DFT results

We ran GLLB-SC on Pb₂SiS₄ (Ama2, orthorhombic) and found that its direction-averaged hole mass mh (harmonic mean) is 1.443 m₀.

When KLiMgTe₂ (Cm, monoclinic) is calculated with PET-OMat-S+D3(BJ) (machine-learned potential), the volume per atom is 30.2 Å3/atom.

When NiAu3 (P4/mmm) (-4.5% biaxial strain in the (001) plane) is calculated with HSE (remark: without LO-TO splitting), the ω_max(Γ) is 218 1/cm.

We ran PET-OMAD-S (machine-learned potential) on In₂SnTe₄S (P1, triclinic) and found that its formation energy is -0.19 eV per atom.

When Mg₂CdO₃ (Cmcm, orthorhombic) (constrained to the Mg₂ZnO₃ lattice) is calculated with N12-SX, the theoretical E_gap is 2.98 eV.

When Zn₂Ga₃ScO₈ (R-3m, rhombohedral) is calculated with HSE, the theoretical E_gap is 4.41 eV.

When B₄Se₄Cl₃F (Amm2, orthorhombic) is calculated with HSE06+D3, the mean nearest-neighbor distance dNN(Cl) is 1.719 Å.

When Au7Cu (Fm-3m) is calculated with EAM (force field) (remark: without LO-TO splitting), the ω_max(Γ) is 139 1/cm.

We ran MACE-MPA-0 (machine-learned potential) on Ti₄InGa (C2/m, monoclinic) and found that its compression modulus is 117 GPa.

When Ga₃P₂As (C222, orthorhombic) is calculated with r²SCAN+SOC, the volume per atom is 21.0 Å3/atom.

We ran HSE on BaSbO3 (R-3) (-2.25% biaxial strain in the (11-20) plane) and found that its lowest Γ-point phonon frequency excluding acoustic modes (imaginary reported as negative) is 54.91 1/cm.

We ran r²SCAN+SOC on Y₃GeTe₂ (C2/m, monoclinic) and found that its volume per atom is 28.2 Å3/atom.

We ran GAM on MgNiP (P-6m2, hexagonal) and found that its volume per atom is 14.7 Å3/atom.

When Ag2CdZrTe4 (I-42m) is calculated with HSE (remark: doubtful), the me* is 0.48 m₀.

When RbGeH₃ (P2₁/m, monoclinic) is calculated with GGA-PBEsol, the direction-averaged hole mass mh (harmonic mean) is 1.259 m₀, the isotropic shear modulus μ (Hill approximation) is 7.39 GPa, the Young's modulus (Voigt–Reuss–Hill average) is 18.70 GPa, the largest normal-mode wavenumber at the simulation cell's Brillouin-zone center is 1743 1/cm, the Voigt-Reuss-Hill Poisson ratio ν_VRH is 0.265 and the polycrystalline longitudinal sound velocity is 2.754 km s⁻¹.

When AgCuHgGeS₄ (I-4, tetragonal) is calculated with PET-MAD-S 1.6 (machine-learned potential), the formation energy is -0.36 eV per atom.